Calculated properties

| crystal | space group | method | density of states at the Fermi energy [per eV per atom] |
|---|---|---|---|
| Ba2Rh4Si5 | Cmcm | DFT-r2SCAN | 0.18 |
| BaAu10In2 | Fmmm | DFT-r2SCAN | 0.25 |